Calculations on Fm-3m YH2(111) on P63mc GaN(0001)A with r2SCAN+rVV10 with HSE06 band edges (remark: this method failed a lab check: a barrier's change between two metals on one substrate) yield an electron Schottky barrier of 1.12 eV and a hole Schottky barrier of 2.08 eV.
Calculations on Fe5GeNi6 (space group P4/mmm) with r2SCAN yield an incompressibility of 188 GPa.